Computed values

Task: estimate the r2SCAN+rVV10 result for the reaction Si-O + HCl → Si-Cl + H-O of one molecule with one Si-O bond in amorphous Si4O5N2 (at one 1.61 Å bond picked as typical, with the attacked Si bonded to 2 O and 2 N, and the leaving O to 2 Si at an angle of 167° to the bond, with the molecule beside it, before it reacts) (remark: a learned potential made the glass).
Answer: attacked-Si Bader charge 3.19 e, AIM charge on the departing oxygen atom -1.66 e, QTAIM charge of the molecule's Cl atom -0.34 e and Bader charge on the transferred H atom 0.34 e